Computed values

| formula | space group | system | method | remark | result |
|---|---|---|---|---|---|
| Ba3AsN | P63/mmc | - | r²SCAN with spin–orbit coupling | The undoped crystal's own electrons and holes change the coefficient by 10 μV/K or more up to 10¹⁸ per cm³ at 900 K, and the second set's often at heavier doping and lower temperature too. Those values hang on the gap, and on giving electrons and holes the same relaxation time. r2SCAN usually makes a gap too narrow. HSE06 gives these bands a gap of 1.40 eV | Seebeck tensor component Saa at 600 K without doping -290 μV K⁻¹; Seebeck tensor component Saa at 900 K without doping -239 μV K⁻¹; Seebeck coefficient along c at zero doping and T = 600 K 602 μV K⁻¹; Seebeck coefficient along c at zero doping and T = 900 K 280 μV K⁻¹ |
| CaNiP₂O₇ | P-1, triclinic | - | r²SCAN+U | - | average on-site force constant of Ca 122 N/m; average on-site force constant of Ni 159 N/m; average on-site force constant of P 1031 N/m; average on-site force constant of O 365 N/m |
| BaCrAsO6 | P312 | at 600 K | r²SCAN+U | - | median mean free path of heat-carrying phonons 8.9 nm; thermal-conductivity-weighted median phonon group velocity 2.9 km s⁻¹; median τph (heat carriers) 3.7 ps |
| Sc11Nb3O24 | P1 | - | r²SCAN | signs depend on the cell's orientation | 52 component of the linear electro-optic tensor r -0.25 pm/V; 13 component of the linear electro-optic tensor r -0.24 pm/V; 62 component of the linear electro-optic tensor r -0.22 pm/V; 53 component of the linear electro-optic tensor r 0.14 pm/V; 51 component of the linear electro-optic tensor r 0.11 pm/V; 63 component of the linear electro-optic tensor r -0.08 pm/V |